Simulation summary

DFT (r2SCAN) gives Ga migration by the interstitial mechanism in Al2O3 (space group C2/m) (θ-phase, charge +1) an E$_{mig}$ along [0 1 0] of 0.58 eV, an E$_m$ in the (0 0 1) plane (upper bound) of 2.32 eV and an upper-bound migration barrier for 3D percolation of 2.35 eV. RPA+ on r2SCAN's orbitals gives diffusion of interstitial S in gallium phosphide (charge state 0) a migration energy barrier for 3D percolation of 0.95 eV. DFT (r2SCAN) predicts that N migration by the vacancy mechanism in Sc2O3 (bixbyite, on O's site, paired with a vacancy of O, charge +1) (remark: this method missed its lab check) has a migration energy barrier for 3D percolation of 1.52 eV. RPA+ on HSE06's orbitals gives F migration by the interstitial mechanism in LaAlO3 (rhombohedral, charge +1) (remark: r2SCAN's barrier changed by +0.34 eV from the smaller supercell to the larger, so it may not be converged in the cell's size; At the highest saddle the closed shell isn't the lowest electronic state; r2SCAN's value in the smaller cell, where this and the later corrections are taken, differs from the larger cell's by 0.42 eV; In earlier runs, with structures that HSE06 relaxed itself, its barrier was 2.61 eV, so r2SCAN's may not suit this or the later methods; The program warned of gap_may_close; this method missed its lab check) a migration energy within the (0 0 1) plane of 2.72 eV. DFT (r2SCAN) gives diffusion of interstitial Mn in ordered ferroelectric HZO (space group Pc) (charge state +3, unpaired electrons: 4) an E$_{mig}$ along [1 0 0] of 2.31 eV, an E$_m$ in the (0 1 0) plane (upper bound) of 2.55 eV and an upper-bound migration barrier for 3D percolation of 3.08 eV. DFT (r2SCAN) gives Va$_\text{Ti}$-mediated In$_\text{Ti}$ diffusion in rutile titanium dioxide (space group P4$_2$/mnm) (charge state -5) (remark: The guest and the vacancy have formal charges of one sign, so they may repel, and be kept together only by the definition) a migration energy (E$_m$) for three-dimensional transport of 1.76 eV and a highest saddle-point energy for solute jumps of 1.76 eV. hybrid DFT (HSE06) predicts that V migration by the interstitial mechanism in CaF2 (space group Fm-3m) (fluorite-type, charge +2, unpaired electrons: 3) (remark: r2SCAN's barrier changed by -0.35 eV from the smaller supercell to the larger, so it may not be converged in the cell's size) has a migration energy (E$_m$) for three-dimensional transport of 2.33 eV. hybrid DFT (HSE06) gives In migration by the interstitial mechanism in HfO2 (polar orthorhombic, charge +3) (remark: r2SCAN's barrier changed by +0.53 eV from the smaller supercell to the larger, so it may not be converged in the cell's size; r2SCAN's value in the smaller cell, where this and the later corrections are taken, differs from the larger cell's by 0.53 eV; this method missed its lab check) a migration energy E$_m$ parallel to [0 0 1] of 2.27 eV. DFT (r2SCAN) gives diffusion of interstitial Ru in zinc telluride (charge state 0, unpaired electrons: 2) (remark: The search reached its limit of time before it had tried every likely hop, so a lower path is likelier than usual) a migration energy (E$_m$) for three-dimensional transport of 0.79 eV. HSE06 on a learned potential's paths gives vacancy-mediated O self-diffusion in bismuth tungstate (space group Aea2) (ion charge: -2, path: the easiest) a migration energy of 0.40 eV. CCSD(T) embedded in RPA+ gives Va$_\text{O}$-mediated F$_\text{O}$ diffusion in monoclinic zirconia (charge state +3) (remark: The guest and the vacancy have formal charges of one sign, so they may repel, and be kept together only by the definition; this method missed its lab check) a migration energy within the (1 0 0) plane of 1.30 eV. CCSD(T) embedded in RPA+ predicts that B migration by the interstitial mechanism in Si2N2O (orthorhombic, charge +3) (remark: this method missed its lab check) has a migration energy E$_m$ parallel to [0 0 1] of 1.56 eV. DFT (r2SCAN) predicts that diffusion of interstitial Be in rhombohedral lithium tantalate (space group R3c) (charge state +2) has a migration barrier within the (0 0 1) plane of 0.46 eV and an upper-bound migration barrier for 3D percolation of 0.80 eV. r2SCAN+rVV10 on a learned potential's paths predicts that diffusion of interstitial Te in Mg$_3$CdTe$_4$ (space group P$\bar{4}$3m) (path: the easiest) has a migration energy of 0.33 eV. r2SCAN+rVV10 on a learned potential's paths predicts that vacancy-mediated In self-diffusion in indium phosphide (ion charge: 3, path: the easiest) has a migration energy of 1.64 eV. hybrid DFT (HSE06) gives diffusion of interstitial Cr in α-quartz silica (space group P3$_2$21) (charge state +2, unpaired electrons: 4) an E$_{mig}$ along [0 0 1] of 0.44 eV. hybrid DFT (HSE06) gives diffusion of interstitial Sb in zinc-blende boron nitride (charge state -1) (remark: In earlier runs, with structures that HSE06 relaxed itself, its barrier was 5.65 eV, so r2SCAN's may not suit this or the later methods; this method missed its lab check) a migration energy barrier for 3D percolation of 5.40 eV. hybrid DFT (HSE06) gives diffusion of interstitial Ga in aluminum arsenide (charge state +1) a migration energy barrier for 3D percolation of 1.36 eV. CCSD(T) embedded in RPA+ gives diffusion of interstitial S in 3C-silicon carbide (charge state 0) (remark: r2SCAN's barrier changed by +0.32 eV from the smaller supercell to the larger, so it may not be converged in the cell's size; The region's orbitals weren't clearly set apart from the rest in both structures, so the two regions may not be alike; this method missed its lab check) a migration energy barrier for 3D percolation of 1.33 eV. DFT (r2SCAN) predicts that Ni migration by the interstitial mechanism in AlN (wurtzite, charge 0) (remark: this method missed its lab check) has a migration energy within the (0 0 1) plane of 0.94 eV. DFT (r2SCAN) gives diffusion of interstitial C in hexagonal lanthanum oxide (charge state +4) (remark: The lowest form's or the saddle's largest moves, in the smaller cell and then in HSE06, add up to over 0.8 Å, so HSE06's value is less sure; this method missed its lab check) a migration energy within the (0 0 1) plane of 1.44 eV. hybrid DFT (HSE06) predicts that Na migration by the vacancy mechanism in NaBr (rock-salt, charge -1) has a migration energy for a nearest-neighbour jump of 4.21 Å of 0.57 eV. hybrid DFT (HSE06) gives diffusion of interstitial Ru in tetragonal tin monoxide (space group P4/nmm) (charge state +1, unpaired electrons: 1) (remark: The search reached its limit of time before it had tried every likely hop, so a lower path is likelier than usual) a migration barrier within the (0 0 1) plane of 0.91 eV. RPA+ on HSE06's orbitals gives diffusion of interstitial F in zircon-type hafnium silicate (charge state -1) (remark: In this method r2SCAN's two structures are level within 0.03 eV, so they probably aren't its own minimum and saddle, and its own barrier may be higher; this method missed its lab check) a migration energy E$_m$ parallel to [0 0 1] of 0.06 eV.